First-principles data

| Formula | Symmetry | System | Method | Remark | Result |
|---|---|---|---|---|---|
| W substituting for Al at the coincidence interface of Al-terminated θ-CuAl2(001) with Ti(0001) | - | substituting on the most open Al site, one solute atom per 1.08 nm², matched at 3:15 surface cells, rotated by 15°, Ti strained by 0.1% and -3.6% | DFT (r2SCAN) | not checked against measurements; an idealized interface, with no sites tried inside the Ti; the partner has distorted; the host has moments that may be an artifact; the interface was relaxed in a higher electronic state | solute segregation energy, referenced to a substitutional site in bulk CuAl₂ (negative values favour segregation) -0.13 eV |
| α-Al2O3 | R-3c | F on O's site next to Zr on Al's site, charge +1, spin 1/2, about C1 symmetry, nucleus: Zr with 5 O at 1.99 to 2.16 Å and 1 F at 2.12 Å, part of the defect and with the most spin | hybrid DFT (HSE06) | hardly checked against measurements for such a metal; the orbital term is left out, and may be large; the isotropic part lacks core polarization | anisotropic component (A∥ − A_iso)/2 of the ⁹¹Zr hyperfine tensor 25.5 MHz |